Computed values

[DFT-r2SCAN] GaMg7 in P-6m2, no. 187: shear modulus of elasticity = 20 GPa, modulus of elasticity in tension = 52 GPa
[G₀W₀@r²SCAN, with r²SCAN's spin-orbit correction] PbP2S6 in R3, light: sun, lifetime: 1, gap: G0W0, bands: semilocal: calculated cell absorber Eg = 1.06 eV
[DFT-r2SCAN] Mo7Ta in Immm, no. 71, (112) slab: workfunction = 4.31 eV
[r²SCAN+rVV10] C14H12N4S2F2 in P-1, no. 2, (100) slab: specific surface energy = 0.13 J/m2
[DFT-r2SCAN] Co2NiS4 in C2/m, no. 12: volume per atom = 14.5 Å3/atom
[DFT-r2SCAN] CoHf2In in C2/m, no. 12, (001) slab, without spin polarization: specific surface energy = 1.45 J/m2
[DFT-r2SCAN] Na3BeH5 in I4/mcm, (101) surface: specific surface energy = 0.43 J/m2
[r²SCAN+DMFT at 600 K with a fixed double counting] B4Co2V in Immm, no. 71: proportion of states on the magnetic ions at the poorer edge of the DMFT band gap, defined as 0 if the gap is absent or set by a broad band = 0.00 %
[the RPA on formation and cohesion (on r²SCAN's orbitals)] GaZn3 in Pm-3m, no. 221: cohesive energy in the random-phase approximation = 1.47 eV atom⁻¹, formation energy in the random phase approximation = 0.04 eV atom⁻¹
[r²SCAN+DMFT at 600 K, paramagnetic] Hf4N4Ti in I4/m, no. 87: m*/m_band (DMFT) = 1.09, Sommerfeld parameter γ per f.u. in dynamical mean-field theory (DMFT) = 12.0 mJ/(mol K²), DMFT local moment μ_loc (instantaneous) = 1.477 μB, long-lived local magnetic moment (DMFT) = 0.15 μB, DMFT gap in the paramagnetic phase = 0.0 eV
[DFT-r2SCAN] CsH4In in I4_1/amd, no. 141: mass loss as H2 in the first decomposition step = 0.80 %
[r²SCAN+rVV10] NbTe4Br in C2/c: net magnetization = 0.00 Bohr magnetons per atom
[DFT-r2SCAN] BiF3 in Pnma: net magnetization = 0.00 Bohr magnetons per atom
[r²SCAN+U+rVV10] Cl6NbV in P-31m, no. 162 (remark: the magnetic order is undecided): net magnetization = 0.25 Bohr magnetons per atom
[DFT-HSE06] orthoferrite FeO3Sm in Pnma, no. 62 (remark: 4f levels left out): calculated bandgap = 3.61 eV [experimental value: optical gap 2.06 eV]
[DFT-r2SCAN] CaNi4P3 in P4/mmm, no. 123: net magnetization = 0.00 Bohr magnetons per atom
[r²SCAN+U] CoO6RuSr2 in C2/m, no. 12: ΔHf = -2.13 eV atom⁻¹
[r²SCAN+rVV10] AsSbSe2Te in R3m, no. 160: calculated bandgap = 0.48 eV
[DFT-r2SCAN] BeCdO2 in I-42d, no. 122, (110) slab: specific surface energy = 1.08 J/m2
[DFT-r2SCAN] Al4C7Hf4 in P-3m1, no. 164: ΔHf = -0.68 eV atom⁻¹
[DFT-r2SCAN] Mn3Si in Fm-3m, no. 225, (110) slab: specific surface energy = 1.78 J/m2
[DFT-r2SCAN] C3NZr4 in R-3m, no. 166: ΔHf = -1.28 eV atom⁻¹
[DFT-r2SCAN] Li4Sn3O8 in R-3m: net magnetization = 0.00 Bohr magnetons per atom
[DFT-r2SCAN] B2NiO4 in C2/c, no. 15: density = 4.48 g/cc, decomposition energy (negative if stable) = -1 meV/atom, cohesive energy Ec = 6.22 eV atom⁻¹
[DFT-r2SCAN] N5Sc4Ti in C2/m, no. 12: incompressibility = 228 GPa
[DFT-r2SCAN] AlCNSi in Pmn2_1, no. 31: ΔHf = -0.91 eV atom⁻¹
[DFT-r2SCAN] NbTi2Zn in P4/mmm, no. 123, (001) slab: specific surface energy = 1.71 J/m2
[DFT-r2SCAN] HfMnSb2 in P-3m1, no. 164, (01-11) slab: workfunction = 4.63 eV
[DFT-r2SCAN] B6Co21Ge2 in Fm-3m, no. 225: incompressibility = 235 GPa
[DFT-r2SCAN] Al2B2CdO7 in R32, no. 155: incompressibility = 121 GPa
[r²SCAN+U] Na2Ni3O5 in P-1, no. 2: ΔHf = -1.23 eV atom⁻¹
[DFT-r2SCAN] GaLuNi in Pnma, no. 62: incompressibility = 110 GPa